Calculated properties

Sn3NbSe8 in P2/m was studied in r2SCAN+D3(BJ), where its average DOS within approximately ±0.4 eV of the Fermi level equals 0.211 states/eV per atom.

beta-cristobalite silica in I-42d was studied in PET-OMAD-S (machine-learned potential), where its polycrystalline shear modulus in the Voigt-Reuss-Hill approximation equals 29.59 GPa, its isotropic Young's modulus in the Voigt–Reuss–Hill (VRH) scheme equals 61.64 GPa, its stiffness matrix element C11 equals 81.01 GPa, its stiffness matrix element C12 equals -37.95 GPa, its stiffness matrix element C13 equals 13.37 GPa and its stiffness matrix element C33 equals 78.18 GPa. Experimentally, SiO2 (amorphous) has a Young's modulus of 73 GPa (bulk). Experimentally, SiO2 (amorphous, fused silica) has a shear modulus of 32 GPa.